{"compound": "Cs₂KIrO₆", "space_group": "No. 225", "method": "DFT-HSE06", "calculated widest gap in the density of states around EF [eV]": 1.637, "calculated HOMO-LUMO energy gap ΔEHL [eV]": 1.637}
{"compound": "PbBrI", "space_group": "No. 62", "system": "(001) face, 10.6 Å thick layer", "method": "GW (G₀W₀@r2SCAN)", "calculated smallest valence-to-conduction band gap at the same k-point [eV]": 3.824}
{"compound": "Hf₃Zr₃GaSb₂", "space_group": "No. 189", "method": "DFT-r2SCAN", "D(E) averaged from about 0.4 eV below to about 0.4 eV above EF [states/eV per atom]": 0.377, "Voigt–Reuss–Hill shear modulus [GPa]": 66.31, "Young's modulus (Voigt–Reuss–Hill average) [GPa]": 168.7, "second-order elastic constant C11 [GPa]": 221.7, "second-order elastic constant C12 [GPa]": 84.68, "second-order elastic constant C13 [GPa]": 86.16}
{"compound": "Bi₄Sb₂Se₄Te₅", "space_group": "No. 8", "method": "HSE06+D3", "cell volume per atom [Å³ per atom]": 31.7}